TiO2 in the rutile structure with Al on 1 of the Ti sites and F on 1 of the O sites in 8 formula units, most stable configuration found, (110)-oriented film, 0% in-plane biaxial strain, Cm symmetry
functional: r2SCAN+rVV10
remark: not checked against measurements
mean bond length of Al: 1.902 Å
shortest bond of Al: 1.882 Å
effective coordination number of Al: 6
largest displacement of Al from its ideal site: 0.03 Å
mean bond length of Ti: 1.940 Å
shortest bond of Ti: 1.793 Å

Al-doped rutile TiO2 with 2 Al replacing Ti and 1 O vacancy per 8 formula units, lowest arrangement found, (101) film strained 50% of the way to the lattice of MoO2, space group P1
functional: r2SCAN+rVV10
remark: not checked against measurements
mean bond length of Al: 1.889 Å
shortest bond of Al: 1.780 Å
effective coordination number of Al: 5.4
largest displacement of Al from its ideal site: 0.28 Å
mean bond length of Ti: 1.932 Å
shortest bond of Ti: 1.747 Å

180° ferroelectric domain wall lying in the (11-20) plane of wurtzite AlN, armchair IDB, +5% biaxial strain in the c-plane
functional: r2SCAN+rVV10
mean bond length of Al (inside a domain): 1.936 Å
mean bond length of Al (at the wall): 1.934 Å
mean bond length of Al (at the moving wall's transition state): 1.947 Å

(Al, Sb) co-doped TiO2 in the α-PbO2 structure (1 Al and 1 Sb on Ti sites per 8 f.u.), stress-free C2 structure, lowest-energy arrangement identified
functional: r2SCAN+rVV10
remark: not checked against measurements; the α-PbO2-type cell's phonons weren't tested
mean bond length of Al: 1.919 Å
effective coordination number of Al: 5.8
mean bond length of Ti: 1.945 Å
effective coordination number of Ti: 5.7
mean bond length of Sb: 1.981 Å
effective coordination number of Sb: 6

180° ferroelectric domain wall lying in the (10-10) plane of wurtzite Al0.833Sc0.167N, IDB* (zigzag) domain wall, one random supercell of 216 sites, no configurational averaging
functional: r2SCAN+rVV10
mean bond length of Al (inside a domain): 1.900 Å
mean bond length of Sc (inside a domain): 2.062 Å
mean bond length of Al (at the wall): 1.894 Å
mean bond length of Sc (at the wall): 2.066 Å